DFT results

r2SCAN meta-GGA predicts that KLaTa2O7 in Amm2 has a magnetization M of 0.00 μB/atom.
r²SCAN+rVV10 predicts that β-V2O5 has a magnetization M of 0.00 μB/atom.
r2SCAN meta-GGA predicts that Ni2Si in I4/mmm has a magnetization M of 0.00 μB/atom.
r2SCAN meta-GGA predicts that Pb6Nb2S11 in P-3 has a magnetization M of 0.00 μB/atom.
r2SCAN meta-GGA predicts that CsBa2YPa2O9 in P-3m1 has a magnetization M of 0.00 μB/atom.
r2SCAN meta-GGA predicts that Zn2(NH2)N in C2 has a magnetization M of 0.00 μB/atom.
GGA-PBE predicts that MoCoP in Pnma has a magnetization M of 0.00 μB/atom.
r2SCAN meta-GGA predicts that Lu2Y3P4 in C2/m has a magnetization M of 0.00 μB/atom.